Simulation summary

hydroxylated α-cristobalite SiO₂(101) (4.9 OH/nm², single silanols), etch step (*NH)Si(CH3)3 + HF(g) + H2O(g) → *NH2 + H2O(g) + SiF(CH3)3(g) (HF breaking the last Si-N back bond, with H2O as the proton's relay), 1.63 nm² cell; rev-vdW-DF2//r²SCAN+rVV10 (remark: not checked against measurements); energy of reaction for infinitely separated reactants and products: -0.39 eV; rxn energy (sep. reactants → sep. products, best site found): -0.65 eV; final-state energy relative to the separated reactants (products still adsorbed): -1.52 eV
reaction Ta(NH3)(Cp)* → Ta(NH3)* + (Cp)* on N-terminated ε-TaN(10-11); rev-vdW-DF2 (remark: this method puts whole depositions too far uphill); energy change of the surface reaction, each species adsorbed on its own: 0.75 eV
glassy InGaZnO₄, reaction In-O + H2S → In-SH + H-O of one molecule with one In-O bond, at one 2.09 Å bond picked for a low transition state, with the attacked In bonded to 5 O, and the leaving O to 1 Zn and 2 In at angles of 93° and 132° to the bond; r²SCAN+rVV10 (remark: this method missed its lab check on reaction energies; a learned potential made the glass; other bonds change too; the search is unsure in glasses with a metal; the molecule falls apart with next to no barrier; includes a lasting rearrangement of the glass); energy change on reaction, starting from the free gas and the gas-free glass (negative when favoured): -0.08 eV
reaction Ir(C2H4)2(Cp)* + O* → Ir(cyclo[CCHCHCHCH])(C2H4)2* + OH* on Ir(211); optB88-vdW//rev-vdW-DF2 (remark: this method puts whole depositions too far uphill; an adsorbate's ring lies on the surface, and has nearly left its metal); energy change of the surface reaction, each species adsorbed on its own: -0.37 eV
hydroxylated rutile SnO₂ (110) surface with terminal and bridging OH densities of 4.7 and 4.7 nm⁻² respectively, reaction O-Sn(NMe2)3* + O → O-SnO(NMe2)2* + NMe2 (ligand's substitution by a radical; following O-H* + Sn(NMe2)4 → O-Sn(NMe2)3* + HNMe2; the grafted Sn is bonded to one O and one OH of the surface), 1.29 nm² cell; RPBE//r²SCAN+rVV10 (remark: not checked against measurements; sensitive to the slab's thickness; the starting surface has a lower form); E_rxn (separated products vs. separated reactants): -2.21 eV
*CO₂ → *CO + *O on Rh(211) predosed with oxygen to 7.5 atoms nm⁻², 1.07 nm² cell; r²SCAN+rVV10//rev-vdW-DF2 (remark: not checked against measurements; the slab's lower magnetic state isn't used); energy change of the surface reaction, each species adsorbed on its own: 0.42 eV
fragmentation of adsorbed CH₃NH₂ into CH₃ and NH₂ adspecies on Al-terminated NiAl(100); r²SCAN+rVV10//rev-vdW-DF2 (remark: not checked against measurements); energy change of the surface reaction, each species adsorbed on its own: -1.71 eV
reaction AlH(N(CH3)2)* → Al(N(CH3)2)* + H* on Al/Cu-terminated θ-CuAl2(101); r²SCAN+rVV10//rev-vdW-DF2 (remark: this method puts whole depositions too far uphill); energy change of the surface reaction, each species adsorbed on its own: -0.23 eV
elementary step SiH₃* + * → SiH₂* + H* on Pt(111); RPBE//rev-vdW-DF2 (remark: not checked against measurements); energy change of the surface reaction, each species adsorbed on its own: -0.90 eV
glassy CaMgSi₂O₆, reaction Si-O + HF → Si-F + H-O of one molecule with one Si-O bond, mean over 3 typical bonds; rev-vdW-DF2 on r²SCAN+rVV10 geometries (remark: the same calculation in r2SCAN+rVV10 missed its lab check on reaction energies; a learned potential made the glass; the search is unsure in glasses with a metal; many such bonds gave no path); energy change on reaction, starting from the free gas and the gas-free glass (negative when favoured): 0.08 eV
the reaction TiCpCl* → TiCl* + (Cp)* on Si/Ti-terminated Ti5Si3(0001); optB88-vdW//rev-vdW-DF2 (remark: this method puts whole depositions too far uphill; the program warned about an electronic state); energy change of the surface reaction, each species adsorbed on its own: 0.31 eV
dissociation AlCl* → Al* + Cl* on Al/Ru-terminated RuAl(110); optB88-vdW//rev-vdW-DF2 (remark: this method puts whole depositions too far uphill); energy change of the surface reaction, each species adsorbed on its own: 0.38 eV
H-saturated 4H-SiC(000-1), where each top C atom holds one H, etch step (*Si)2CH2 → the surface without it + CH2(g) (CH2 leaving; once the site has reacted with 1 H2), 0.98 nm² cell; RPBE//r²SCAN+rVV10 (remark: r2SCAN+rVV10 missed its lab check on desorption; on the hexagonally stacked one of this polytype's two terraces); ΔE to the separated products: 3.80 eV
the reaction SiClN(CH3)2* → N(CH3)2* + SiCl* on Si-terminated Mo5Si3(110); optB88-vdW//rev-vdW-DF2 (remark: not checked against measurements); energy change of the surface reaction, each species adsorbed on its own: -0.29 eV
SiH₃Cl(ad) → SiH₂Cl(ad) + H(ad) on Ni/Si-terminated NiSi(111) precovered with CO at 8.6 × 10¹⁴ cm⁻², 1.16 nm² cell; r²SCAN+rVV10//rev-vdW-DF2 (remark: not checked against measurements; the surface itself rearranges; the layer rearranges into a higher form than its reference, and a lower one may exist); energy change of the surface reaction, each species adsorbed on its own: -0.20 eV
fluorinated m-HfO₂(-111), F areal density 18.3 × 10¹⁴ cm⁻², ligand transfer F* + Al(CH3)3 → CH3* + AlF(CH3)2, which hands CH3 to a top Hf atom (originally bonded to 5 F and 3 O; already with 1 CH3 in place of as many F), 1.31 nm² cell; r²SCAN+rVV10 (remark: not checked against measurements; a surface atom is also pulled from its site; the starting surface has a lower form; the surface is metastable, as it has a lower form); E(adsorbed products) − E(separated reactants): -1.47 eV